First-principles data

GGA-PBEsol gives rubidium copper sulfide (RbCu3S2) (C2/m) a heat of formation of -0.5 eV/atom.

GGA-PBE gives ordered K0.5Na0.5Cl (P-3m1) (+1.5% (0001) biaxial strain) a lattice parameter a of 4.226 Å, a unit cell dimension c of 7.273 Å, a theoretical density of 1.963 g/cm3, a mean nearest-neighbor separation of 2.990 Å, a shortest center-to-vertex distance in the K coordination polyhedron of 3.160 Å and a longest K–neighbour distance in the first coordination sphere of 3.160 Å. Experimentally, unstrained K0.5Na0.5Cl (alloy, Fm-3m) has a density of 2.0538 g/cm³ (X-ray density from lattice constant).